Simulation summary

MgO [Fm-3m], Hg on Mg's site, charge -1, spin 1/2, about Oh symmetry, nucleus: Mg with 6 O at 2.10 to 2.11 Å, 5.15 Å from the atom with the most spin, mean of 24 alike by hybrid DFT (HSE06) (remark: the isotropic part lacks core polarization) → isotropic ²⁵Mg hyperfine coupling a -0.51 MHz, axial ²⁵Mg hyperfine coupling b (A∥ = a + 2b) -0.03 MHz